At the r2SCAN level, Li solute atom at the [1-10]-axis Σ3 symmetric tilt CSL boundary on the (111) plane of bcc Mo (one solute atom per 0.69 nm²) (remark: only its sign was checked against measurements) shows a change in ideal work of separation per segregant atom, Rice-Wang thermodynamic model, segregant at its most favourable site on either fracture surface (negative if embrittling) of -1.56 eV and a change in ideal work of separation per area, solute in its most stable free-surface site on either side of -0.36 J/m2.

According to r2SCAN, Mg solute at the (11-24)[1-100] symmetrical tilt grain boundary in hcp Ru (one solute atom per 0.65 nm²) (remark: only its sign was checked against measurements; the host has moments that may be an artifact) has a change in ideal work of separation per segregant atom, Rice-Wang thermodynamic model, segregant at its most favourable site on either fracture surface (negative if embrittling) of -1.46 eV and a change in ideal work of separation per area, solute in its most stable free-surface site on either side of -0.36 J/m2.